With HSE, we obtain for interstitial F next to interstitial H in CaF2 (Fm-3m) a metastable acceptor ionization energy (−/0) of 7.86 eV, a metastable Ec − ε(−/0) of 1.59 eV, a metastable ε(2−/−) − Ev of 6.05 eV and a metastable Ec − ε(2−/−) of 3.40 eV.